Calculated properties

The (100) surface of CaScO(AsO4) (space group No. 15) (outermost layer O, subsurface O and CaScOAs, from the bulk band edges) was studied in r2SCAN meta-GGA, where its ionization potential equals 6.7 eV. Within r2SCAN meta-GGA, the (001) surface of CaLu2O4 (space group No. 62) (outermost layer O, subsurface O and Ca) is found to have a surface energy of 1.1 J/m². A Fe vacancy in marcasite-type FeSe2 (space group No. 58) was studied in r2SCAN with HSE06 band edges (remark: further charges may be stable), where its emission width at 300 K (electron capture at charge 0) equals 0.20 eV. Within r2SCAN meta-GGA, Ca at the Hf position paired with Ca at the Hf position in monoclinic HfO2 is found to have a binding energy (positive if they attract) (Ca_Hf(-2) + Ca_Hf(-2) → Ca_Hf–Ca_Hf(-4)) of -0.75 eV. The (101) surface of V4Zn5 (space group No. 139) (outermost layer half a plane of V2Zn, subsurface VZn2) was studied in r2SCAN meta-GGA, where its outer atoms move out from slab middle (V) equals -0.14 Å and its outer atoms move out from slab middle (Zn) equals -0.17 Å. The (100) surface of CaScS2F (space group No. 129) (outermost layer CaScS2F, subsurface CaScS2F) was studied in r2SCAN meta-GGA, where its surface energy equals 0.5 J/m². Within r2SCAN meta-GGA, the Ba_Sr–Sr_Ba double antisite in Ba2SrIrO6 (space group No. 12) (charge: 0) is found to have an energy to exchange two nearby atoms of 1.34 eV. Within r2SCAN meta-GGA, the (131) surface of LaPdSnGe (space group No. 63) (outermost layer Pd, subsurface LaSn) is found to have a tensile surface stress averaged over directions of 1.3 N/m. ScSe2S (space group No. 63) was studied in r2SCAN+rVV10, where its layer spacing in the crystal equals 11.43 Å and its shortest contact between layers equals 4.00 Å. The (110) surface of CoBe5 (space group No. 216) (outermost layer half a plane of Be, subsurface CoBe3) was studied in r2SCAN meta-GGA, where its outer atoms move out from slab middle (Be) equals -0.13 Å. P at the Se position in PdSe2 (space group No. 14) (in the growth that favours it most) was studied in r2SCAN+rVV10 with HSE06 band edges (remark: further charges may be stable), where its formation energy with Fermi level at valence band top (charge -1) equals 1.53 eV. Within HSE06 on a learned potential's paths, Eu vacancy diffusion in Eu2SiS4 (space group No. 11) (ion charge: 2, path: the easiest) is found to have a migration barrier of 1.08 eV.